Calculated properties

Calculations on tetragonal SrMg6As2 (P4/mmm, tetragonal) (3 GPa) with r2SCAN yield an average volume per atom of 21.9 Å³ per atom.
Calculations on triclinic C16H24Cl2N2O4 (P-1, triclinic) ((001) in-plane biaxial strain of -1%) with HSE06+D3 yield a calculated minimum direct band gap of 2.594 eV, an E(ε) − E(0) of 0.066 meV per atom and a mean in-plane stress (negative in compression) of -0.223 GPa.
With r2SCAN, we obtain for monoclinic Cs3GeSb3 (Cm, monoclinic) (constrained to the Cs3PbSb3 lattice) (remark: doubtful: the gap is so narrow that the bands may be crossed or inverted) a calculated Eg of 0.07 eV.
With HSE06, we obtain for antiperovskite Li3SeH a calculated minimum direct band gap of 5.101 eV.
Calculations on tetragonal Ni5SnP (P4/mmm, tetragonal) with SevenNet-l3i5 (machine-learned potential) yield an elastic stiffness coefficient c44 of 60.45 GPa, a polycrystalline Poisson's ratio ν (Hill average) of 0.356, a longitudinal acoustic velocity (polycrystalline average) of 5.511 km s⁻¹, a transverse wave speed cT in a polycrystalline solid of 2.605 km s⁻¹ and a θD from the mean sound velocity of 376.3 K.
With PBEsol, we obtain for monoclinic CsCr5S8 (C2/m, monoclinic) (0.5 GPa) a largest on-site spin moment of 2.863 μ_B.
With r²SCAN+D3(BJ), we obtain for trigonal Mg2In2S3Te2 (P-3m1, trigonal) a ΔEf of -1.01 eV atom⁻¹.
Calculations on KGe6 (Cmcm) with PET-OMat-S (machine-learned potential) yield a ΔEf of -0.05 eV atom⁻¹.